Computed values

Crystal  System  Method  Remark  Result
amorphous Al2O3 with 7.2 OH per nm²  reaction [C8H19O3P]* + Mo(CO)6 → [C8H19O3P]Mo(CO)5* + CO at a full inhibitor layer of octylphosphonic acid (bound by OctPO3H2 → OctPO3H2*; 4.5 per nm²), 1.11 nm² cell, gas at 10 Pa  transition-state theory on optB88-vdW//r²SCAN+rVV10  not checked against measurements; from a constrained structure, not a true saddle; one patch of a glass that a learned potential made; the final products' energy is unknown; the reference layer relaxed to a lower form; the slab has a lower form; with estimated vibrations  log₁₀ of the net reaction rate per surface site (s⁻¹) at 150 °C, side reactions ignored -56.4; log₁₀ of the net reaction rate per surface site (s⁻¹) at 250 °C, side reactions ignored -45.7; log₁₀ of the net reaction rate per surface site (s⁻¹) at 350 °C, side reactions ignored -38.3
amorphous HfO2 with 6.7 OH per nm²  reaction [C4H9S]* + ZrCp(NMe2)3 → NMe2* + [C4H9S]Zr(C5H5)(NMe2)2 (ZrCp(NMe2)3 = (cyclopentadienyl)tris(dimethylamido)zirconium) at a full inhibitor layer of butanethiol (bound by BuSH + OH* → C4H9S* + H2O; 3.3 per nm²), 1.19 nm² cell, gas at 10 Pa  transition-state theory on rev-vdW-DF2//r²SCAN+rVV10  not checked against measurements; from a constrained structure, not a true saddle; one patch of a glass that a learned potential made; with estimated vibrations  Arrhenius E_a of the reaction from the adsorbed state at 250 °C 1.40 eV; log10 of the rate constant from the adsorbed state in s⁻¹ at 250 °C -3.8; log10 of the back-reaction rate constant in s⁻¹ at 250 °C 2.9; log10 of the reactive sticking coefficient at 250 °C -17.4
clean TiN(100)  reaction [C6H6N]* + Mo(PhEt)2 → [C6H6N]Mo(PhEt)* + PhEt (Mo(PhEt)2 = bis(ethylbenzene)molybdenum) at a full inhibitor layer of aniline (bound by aniline → C6H6N* + ½ H2; 4.5 per nm²), less one molecule per cell,, supercell area 1.78 nm², p_gas = 10 Pa  transition-state theory on rev-vdW-DF2//r²SCAN+rVV10  not checked against measurements; a higher saddle may lie on the way; a structure isn't fully relaxed; no saddle was found; the products lie above the transition state; with estimated vibrations  log₁₀ of the net reaction rate per surface site (s⁻¹) at 150 °C, side reactions ignored -11.4; log₁₀ of the net reaction rate per surface site (s⁻¹) at 350 °C, side reactions ignored -7.3
CoSi2(111) (bare, Si-Co-Si termination)  reaction Ru(tmm)(CO)3 → Ru(tmm)(CO)2* + CO* (with further changes of bonds; Ru(tmm)(CO)3 = tricarbonyl(trimethylenemethane)ruthenium), simulation cell cross-section 1.10 nm²  rev-vdW-DF2//r²SCAN+rVV10  r2SCAN+rVV10 missed its lab check on barriers; a higher saddle may lie on the way; a lower path may exist  apparent barrier (transition state vs. separated reactants) -1.48 eV